Relaxed structures from a DFT study of W on Si's site at the C core of the 90° Shockley partial in SiC (F-43m)

They can include metastable forms and reference structures, such as a clean host or a free molecule. Learned potentials proposed many of the starting structures, and made any amorphous part.

The defect in the dipole's cell (C288Si287W, charge +1, net moment 1 μB), relaxed in r2SCAN:
576
Lattice="15.0888 -15.1411 0.0158 16.9147 15.1411 -0.0209 0 0 12.3218" pbc="T T T"
C 15.709 -12.926 0.023
Si 17.46 -12.288 0.02
C 12.061 -10.404 0.019
C 17.393 -10.402 0.012
Si 13.845 -9.771 0.016
C 8.447 -7.873 0.02
C 13.826 -7.878 0.011
Si 15.61 -7.253 0.007
Si 10.246 -7.229 0.007
C 15.644 -5.362 0.004
Si 22.664 -4.845 0.002
Si 6.6 -4.692 0.016
Si 12.093 -4.709 0.003
C 27.805 -2.874 0.036
C 6.523 -2.804 0.012
C 12.197 -2.819 0
Si 2.87 -2.196 0.021
Si 14.036 -2.194 0
C 2.611 -0.309 0.043
C 14.303 -0.311 0.001
C 29.305 -0.323 0.018
Si 0.808 0.323 0.021
Si 27.485 0.29 0.026
Si 6.051 0.358 0.023
C 27.272 2.189 0.019
Si 23.551 2.774 0
Si 29.06 2.842 0.007
Si 12.827 2.901 -0.004
C 18.158 4.733 -0.004
C 23.562 4.687 0.015
C 12.868 4.768 0.001
Si 25.363 5.35 0.004
Si 14.629 5.383 -0.002
Si 19.953 5.352 -0.001
C 9.337 7.238 -0.01
C 14.633 7.262 0.004
C 19.969 7.25 0.002
Si 11.098 7.855 0.012
Si 16.398 7.892 0
Si 21.756 7.889 0.007
C 11.066 9.727 0.033
C 16.357 9.78 0.002
C 21.73 9.789 0.001
Si 12.808 10.379 0.015
Si 18.123 10.41 -0.001
C 18.023 12.3 -0.003
Si 14.446 12.924 0.007
Si 24.401 -2.417 0.06
C 24.422 -0.558 0.141
Si 10.917 0.502 0.137
Si 8.817 0.504 1.168
C 20.031 -10.373 1.532
C 16.49 -7.886 1.547
C 21.774 -7.891 1.533
Si 18.259 -7.259 1.543
Si 23.544 -7.304 1.544
C 23.531 -5.453 1.547
C 18.285 -5.377 1.54
C 12.97 -5.344 1.549
Si 20.057 -4.774 1.538
Si 9.368 -4.655 1.512
Si 14.775 -4.724 1.545
C 20.14 -2.889 1.531
C 14.883 -2.832 1.545
C 9.41 -2.73 1.451
Si 21.916 -2.323 1.543
Si 16.701 -2.203 1.534
Si 11.34 -2.148 1.527
C 22.264 -0.456 1.495
C 16.955 -0.317 1.521
Si 18.787 0.307 1.491
Si 30.177 0.323 1.544
C 3.261 2.226 1.542
C 13.652 2.223 1.536
C 18.978 2.197 1.519
C 8.452 2.317 1.467
Si 20.811 2.795 1.52
Si 4.985 2.899 1.521
Si 10.203 2.946 1.523
Si 15.429 2.854 1.534
C 15.497 4.741 1.537
C 20.857 4.701 1.535
C 26.271 4.707 1.549
C 10.221 4.795 1.534
Si 6.698 5.393 1.506
Si 11.989 5.384 1.539
Si 17.276 5.371 1.535
C 22.672 7.249 1.548
C 11.985 7.251 1.548
C 17.29 7.262 1.539
Si 13.743 7.882 1.543
Si 19.07 7.892 1.54
C 13.704 9.763 1.548
C 19.038 9.787 1.54
Si 15.456 10.402 1.542
Si 20.819 10.431 1.54
C 15.359 12.29 1.538
Si 17.103 12.933 1.536
C 16.885 14.825 1.535
C 13.057 -12.924 1.567
Si 14.823 -12.29 1.564
C 14.743 -10.402 1.557
Si 11.16 -9.773 1.562
Si 16.51 -9.772 1.552
C 11.139 -7.869 1.553
Si 7.547 -7.224 1.562
Si 12.939 -7.241 1.552
C 7.55 -5.295 1.552
Si 25.272 -4.82 1.6
C 3.821 -2.814 1.563
Si 26.928 -2.26 1.59
Si 5.608 -2.145 1.574
C 26.635 -0.385 1.597
C 5.335 -0.259 1.62
C 11.761 -0.297 1.588
Si 3.48 0.341 1.574
Si 13.505 0.332 1.555
C 24.476 2.174 1.596
Si 26.376 2.809 1.565
Si 22.66 5.328 1.557
C 25.214 -2.933 1.651
W 24.46 0.213 1.853
C 9.095 -0.276 2.895
Si 8.602 -2.102 3.024
C 19.59 -0.339 3.041
Si 21.416 0.247 3.003
Si 7.581 2.943 3.016
C 7.582 4.797 3.041
C 15.717 -12.925 3.104
Si 17.469 -12.288 3.102
C 12.068 -10.401 3.102
C 17.397 -10.404 3.092
Si 13.849 -9.768 3.097
Si 19.152 -9.766 3.083
C 8.446 -7.876 3.101
C 13.829 -7.877 3.091
C 19.13 -7.895 3.082
Si 15.612 -7.252 3.088
Si 20.893 -7.287 3.077
Si 10.242 -7.219 3.09
C 15.646 -5.363 3.084
C 20.897 -5.43 3.079
C 10.258 -5.296 3.075
Si 22.661 -4.87 3.087
Si 12.083 -4.698 3.089
Si 17.43 -4.737 3.08
Si 6.651 -4.634 3.098
C 22.662 -3.046 3.087
C 27.834 -2.884 3.108
C 12.166 -2.801 3.096
C 17.538 -2.847 3.074
C 6.644 -2.669 3.097
Si 2.864 -2.198 3.098
Si 14.026 -2.187 3.087
Si 19.328 -2.229 3.068
C 2.623 -0.308 3.099
C 14.303 -0.304 3.106
C 29.343 -0.321 3.079
Si 0.825 0.324 3.089
Si 10.868 0.348 3.09
Si 16.111 0.326 3.076
Si 27.526 0.304 3.091
C 21.69 2.143 3.08
C 11.018 2.238 3.057
C 16.292 2.215 3.069
C 27.286 2.2 3.103
C 5.825 2.348 3.073
Si 18.093 2.842 3.062
Si 29.069 2.848 3.09
Si 12.792 2.857 3.071
C 12.847 4.74 3.077
C 18.163 4.736 3.071
C 23.564 4.671 3.113
Si 25.366 5.345 3.096
Si 9.344 5.396 3.07
Si 14.618 5.368 3.076
Si 19.959 5.357 3.074
C 9.338 7.251 3.076
C 14.626 7.251 3.08
C 19.978 7.263 3.077
Si 11.101 7.857 3.089
Si 16.394 7.886 3.079
Si 21.772 7.906 3.083
C 11.078 9.722 3.107
C 16.354 9.775 3.081
C 21.761 9.828 3.079
Si 12.82 10.373 3.092
Si 18.12 10.408 3.079
C 18.02 12.298 3.076
Si 14.466 12.924 3.078
Si 6.014 0.497 3.222
Si 23.542 2.748 3.187
Si 24.332 -2.375 3.261
C 23.813 -0.55 3.807
Si 8.108 0.508 4.254
C 22.312 -0.529 4.426
Si 14.823 -12.293 4.647
C 14.742 -10.404 4.639
C 20.031 -10.368 4.633
Si 11.16 -9.767 4.641
Si 16.51 -9.773 4.634
C 11.143 -7.864 4.63
C 16.49 -7.887 4.628
C 21.778 -7.887 4.617
Si 18.259 -7.259 4.622
Si 23.547 -7.294 4.633
Si 7.545 -7.225 4.641
Si 12.94 -7.241 4.63
C 18.283 -5.38 4.621
C 23.544 -5.439 4.637
C 7.549 -5.298 4.637
C 12.972 -5.347 4.624
Si 20.054 -4.778 4.618
Si 9.365 -4.658 4.627
Si 14.775 -4.726 4.623
C 20.126 -2.904 4.614
C 3.803 -2.832 4.632
C 14.886 -2.838 4.62
C 9.402 -2.732 4.622
Si 21.892 -2.354 4.609
Si 26.965 -2.264 4.647
Si 16.697 -2.204 4.613
Si 5.573 -2.146 4.635
C 26.763 -0.367 4.608
C 16.948 -0.318 4.607
Si 13.441 0.343 4.642
Si 18.751 0.314 4.582
Si 30.192 0.32 4.623
C 3.255 2.227 4.632
C 13.641 2.225 4.615
C 18.958 2.203 4.602
C 8.441 2.317 4.551
Si 15.426 2.85 4.609
Si 20.781 2.816 4.604
Si 4.981 2.905 4.626
Si 10.197 2.899 4.596
C 15.495 4.739 4.615
C 20.846 4.716 4.615
C 26.287 4.724 4.633
C 10.218 4.766 4.604
Si 22.65 5.34 4.639
Si 6.7 5.393 4.593
Si 11.983 5.373 4.618
Si 17.275 5.367 4.613
C 11.983 7.244 4.625
C 17.288 7.258 4.618
C 22.667 7.256 4.625
Si 13.744 7.873 4.622
Si 19.068 7.887 4.619
C 13.709 9.751 4.625
C 19.033 9.78 4.618
Si 15.459 10.399 4.622
Si 20.812 10.422 4.618
C 15.365 12.289 4.619
Si 17.111 12.932 4.619
C 16.908 14.826 4.615
C 13.055 -12.928 4.652
Si 25.297 -4.831 4.673
C 25.281 -2.974 4.721
Si 11.297 -2.15 4.651
C 5.162 -0.285 4.69
C 11.58 -0.267 4.692
Si 3.419 0.333 4.659
C 24.577 2.138 4.725
Si 26.361 2.828 4.657
Si 25.012 0.256 4.982
C 7.825 -0.285 5.966
Si 21.48 0.253 6.029
Si 19.323 -2.227 6.141
Si 8.319 -2.137 6.097
C 19.619 -0.342 6.087
Si 16.098 0.325 6.142
Si 27.576 0.27 6.141
C 21.69 2.153 6.119
Si 18.083 2.843 6.144
Si 7.59 2.929 6.104
C 7.581 4.784 6.127
Si 9.346 5.38 6.144
C 15.715 -12.926 6.19
Si 17.464 -12.286 6.184
C 12.058 -10.408 6.182
C 17.398 -10.399 6.175
Si 13.843 -9.773 6.179
Si 19.15 -9.747 6.165
C 8.443 -7.876 6.182
C 13.824 -7.88 6.172
C 19.136 -7.874 6.163
Si 15.609 -7.253 6.169
Si 20.905 -7.264 6.158
Si 10.243 -7.233 6.17
C 15.642 -5.363 6.165
C 20.924 -5.39 6.16
C 10.271 -5.324 6.155
Si 22.696 -4.802 6.175
Si 6.599 -4.692 6.176
Si 12.09 -4.711 6.164
Si 17.427 -4.737 6.16
C 22.751 -2.916 6.171
C 27.841 -2.912 6.181
C 6.522 -2.803 6.173
C 12.195 -2.82 6.161
C 17.531 -2.847 6.154
Si 2.872 -2.197 6.184
Si 14.033 -2.194 6.159
C 2.619 -0.31 6.21
C 14.299 -0.311 6.158
C 29.366 -0.333 6.164
Si 0.82 0.323 6.193
Si 6.05 0.358 6.185
C 16.283 2.213 6.151
C 27.275 2.165 6.189
C 5.876 2.252 6.15
C 11.076 2.345 6.151
Si 23.54 2.763 6.208
Si 29.054 2.839 6.177
Si 12.827 2.9 6.155
C 18.156 4.734 6.154
C 23.552 4.685 6.178
C 12.868 4.768 6.159
Si 25.354 5.342 6.171
Si 14.63 5.381 6.158
Si 19.951 5.354 6.157
C 9.341 7.234 6.151
C 14.633 7.261 6.163
C 19.967 7.252 6.16
Si 11.103 7.847 6.171
Si 16.398 7.89 6.161
Si 21.755 7.889 6.165
C 11.08 9.711 6.195
C 16.358 9.777 6.163
C 21.729 9.789 6.16
Si 12.824 10.357 6.168
Si 18.124 10.409 6.161
C 18.026 12.298 6.162
Si 14.47 12.911 6.163
Si 24.517 -2.332 6.31
Si 10.919 0.501 6.297
C 25.058 -0.51 6.766
Si 8.818 0.502 7.328
C 26.574 -0.492 7.522
C 9.41 -2.73 7.612
C 22.136 -0.389 7.608
Si 18.753 0.309 7.648
C 8.452 2.315 7.628
C 13.055 -12.932 7.73
Si 14.819 -12.293 7.728
C 14.74 -10.405 7.718
C 20.032 -10.373 7.694
Si 11.134 -9.797 7.721
Si 16.509 -9.772 7.714
C 11.13 -7.882 7.713
C 16.49 -7.886 7.708
C 21.775 -7.891 7.694
Si 18.26 -7.256 7.703
Si 23.545 -7.308 7.703
Si 7.544 -7.223 7.722
Si 12.931 -7.25 7.713
C 23.539 -5.46 7.707
C 18.287 -5.374 7.699
C 7.549 -5.294 7.712
C 12.965 -5.35 7.71
Si 20.059 -4.763 7.697
Si 9.367 -4.656 7.673
Si 14.769 -4.728 7.706
C 20.137 -2.877 7.685
C 3.821 -2.815 7.726
C 14.875 -2.835 7.705
Si 21.906 -2.284 7.688
Si 26.957 -2.331 7.726
Si 16.689 -2.205 7.693
Si 5.608 -2.145 7.737
Si 11.34 -2.148 7.688
C 11.762 -0.298 7.749
C 16.935 -0.318 7.68
Si 3.481 0.341 7.74
Si 13.506 0.331 7.716
Si 30.171 0.315 7.71
C 3.263 2.226 7.706
C 13.653 2.223 7.697
C 18.963 2.198 7.679
Si 26.269 2.735 7.72
Si 20.791 2.804 7.679
Si 4.985 2.899 7.683
Si 10.204 2.943 7.683
Si 15.43 2.852 7.696
C 15.497 4.74 7.699
C 20.849 4.708 7.695
C 26.244 4.671 7.706
C 10.222 4.791 7.695
Si 22.652 5.338 7.716
Si 6.698 5.393 7.667
Si 11.99 5.379 7.699
Si 17.276 5.369 7.697
C 11.988 7.242 7.709
C 17.289 7.261 7.702
C 22.667 7.256 7.707
Si 13.744 7.876 7.707
Si 19.07 7.89 7.702
C 13.706 9.755 7.714
C 19.037 9.786 7.703
Si 15.457 10.398 7.706
Si 20.818 10.431 7.701
C 15.361 12.285 7.706
Si 17.104 12.931 7.703
C 16.882 14.822 7.705
Si 25.287 -4.854 7.768
C 25.26 -3.012 7.845
C 5.335 -0.259 7.783
C 24.375 2.108 7.788
Si 23.876 0.234 7.956
C 9.096 -0.277 9.056
Si 19.15 -9.767 9.244
C 19.128 -7.895 9.242
Si 15.607 -7.257 9.247
Si 20.891 -7.287 9.235
Si 10.238 -7.223 9.249
C 15.642 -5.367 9.243
C 20.895 -5.429 9.235
C 10.257 -5.298 9.235
Si 22.659 -4.866 9.234
Si 12.081 -4.7 9.249
Si 17.425 -4.739 9.238
C 22.662 -3.04 9.218
C 17.526 -2.85 9.232
Si 14.025 -2.188 9.25
Si 19.311 -2.23 9.222
Si 8.602 -2.102 9.185
C 19.542 -0.34 9.204
C 29.256 -0.332 9.212
Si 16.111 0.324 9.244
Si 21.328 0.261 9.151
Si 27.388 0.269 9.175
C 11.019 2.237 9.219
C 16.292 2.213 9.235
C 21.66 2.151 9.239
C 27.241 2.167 9.241
C 5.825 2.346 9.234
Si 18.092 2.839 9.229
Si 29.036 2.825 9.238
Si 7.581 2.94 9.177
Si 12.793 2.856 9.234
C 12.848 4.738 9.24
C 18.163 4.734 9.235
C 7.581 4.794 9.201
Si 25.353 5.34 9.247
Si 9.344 5.39 9.229
Si 14.618 5.367 9.24
Si 19.958 5.356 9.238
C 9.338 7.242 9.235
C 14.625 7.252 9.247
C 19.978 7.262 9.241
Si 16.393 7.885 9.244
Si 21.77 7.908 9.245
C 16.352 9.774 9.247
C 21.761 9.829 9.241
Si 18.119 10.407 9.243
C 18.017 12.297 9.242
Si 14.451 12.919 9.24
C 15.715 -12.927 9.266
Si 17.467 -12.289 9.264
C 12.051 -10.418 9.259
C 17.395 -10.406 9.253
Si 13.837 -9.779 9.256
C 8.443 -7.878 9.26
C 13.823 -7.886 9.251
Si 6.651 -4.634 9.259
C 27.827 -2.893 9.282
C 12.166 -2.802 9.257
C 6.645 -2.669 9.259
Si 2.861 -2.199 9.262
C 2.616 -0.309 9.264
C 14.303 -0.305 9.271
Si 0.815 0.323 9.256
Si 10.869 0.347 9.252
Si 23.52 2.778 9.302
C 23.545 4.692 9.274
Si 11.105 7.839 9.253
C 11.085 9.691 9.275
Si 12.816 10.362 9.26
Si 24.34 -2.365 9.362
Si 6.015 0.496 9.384
C 23.818 -0.53 9.722
Si 8.109 0.507 10.415
C 22.311 -0.53 10.511
Si 21.883 -2.36 10.733
C 8.442 2.317 10.712
C 13.038 -12.933 10.802
Si 14.812 -12.299 10.802
C 14.735 -10.409 10.797
C 20.029 -10.371 10.793
Si 11.156 -9.77 10.797
Si 16.505 -9.777 10.793
C 11.142 -7.867 10.789
C 16.485 -7.89 10.788
C 21.773 -7.893 10.776
Si 18.254 -7.263 10.781
Si 23.542 -7.303 10.787
Si 7.545 -7.224 10.8
Si 12.938 -7.243 10.79
C 23.532 -5.451 10.788
C 18.278 -5.383 10.778
C 7.549 -5.298 10.798
C 12.972 -5.348 10.784
Si 20.047 -4.783 10.772
Si 25.285 -4.847 10.817
Si 9.365 -4.658 10.787
Si 14.775 -4.728 10.784
C 25.247 -2.992 10.848
C 20.117 -2.905 10.761
C 3.803 -2.833 10.794
C 14.887 -2.839 10.783
C 9.403 -2.732 10.783
Si 26.925 -2.265 10.811
Si 11.297 -2.15 10.813
Si 16.699 -2.205 10.777
Si 5.573 -2.146 10.796
C 26.675 -0.364 10.787
C 16.953 -0.319 10.781
Si 3.418 0.333 10.819
Si 13.442 0.342 10.807
Si 18.759 0.31 10.762
Si 30.125 0.315 10.774
C 3.254 2.225 10.792
C 13.641 2.224 10.779
C 18.961 2.2 10.773
C 24.554 2.162 10.839
Si 15.427 2.849 10.774
Si 20.784 2.81 10.772
Si 26.345 2.828 10.797
Si 4.98 2.903 10.786
Si 10.197 2.899 10.758
C 15.495 4.738 10.779
C 20.847 4.713 10.784
C 26.283 4.723 10.787
C 10.217 4.765 10.766
Si 22.648 5.349 10.797
Si 6.698 5.388 10.752
Si 11.984 5.371 10.783
Si 17.276 5.366 10.777
C 11.983 7.239 10.794
C 17.288 7.257 10.781
C 22.666 7.262 10.79
Si 13.741 7.876 10.789
Si 19.069 7.886 10.782
C 13.702 9.758 10.798
C 19.034 9.779 10.781
Si 15.453 10.403 10.787
Si 20.813 10.421 10.78
C 15.351 12.295 10.786
Si 17.098 12.934 10.781
C 16.867 14.826 10.772
C 5.162 -0.285 10.85
C 11.581 -0.267 10.855
Si 24.895 0.295 10.901
C 7.826 -0.286 12.126
Si 21.581 0.225 12.203
Si 19.146 -9.753 12.325
C 19.128 -7.883 12.323
Si 20.894 -7.279 12.317
C 20.901 -5.414 12.317
C 10.273 -5.322 12.315
Si 17.43 -4.737 12.321
C 22.674 -2.986 12.311
C 17.541 -2.847 12.317
Si 19.339 -2.23 12.304
Si 8.319 -2.137 12.258
C 19.673 -0.347 12.262
Si 16.104 0.324 12.31
C 21.724 2.137 12.289
C 16.286 2.213 12.315
C 5.876 2.252 12.31
C 11.075 2.347 12.313
Si 18.087 2.842 12.31
Si 7.59 2.929 12.264
C 7.58 4.784 12.287
Si 9.345 5.382 12.305
